DFT results

Compound & Functional & Remark & Migration energy of the substitutional selenium–rhodium vacancy complex [eV] \\
\hline
Se diffusion in Rh (bulk) & r²SCAN & this method missed its lab check & 1.44 \\